{"formula": "NiSi2", "case": "non-close-packed step running along [11-2] on the (111) surface, CaF2 type, unreconstructed, intact Si-Ni-Si terrace layer, step height 1 layer, vicinal plane (375), terrace width 9.5 Å, 3rd lowest-energy edge (PBEsol, midpoint μ), min. CN = 4 at Ni, ΔN_Si = −1 per period vs. bulk + terraces", "xc": "GGA-PBEsol", "remark": "rough, as it depends on the slab's thickness; such dipoles came out smaller than the few measured ones", "step dipole moment per repeat unit (positive when it reduces the work function) [D]": -0.032}
{"formula": "Co", "sg": "Fm-3m", "case": "step edge parallel to [011] between (100) terraces, obtained from the unreconstructed stepped (5 -1 1) surface with single-layer steps and 6.1 Å terraces", "xc": "r²SCAN+rVV10 on rescaled PBEsol geometries", "remark": "such dipoles came out smaller than the few measured ones", "step dipole moment per repeat unit (positive when it reduces the work function) [D]": 0.007}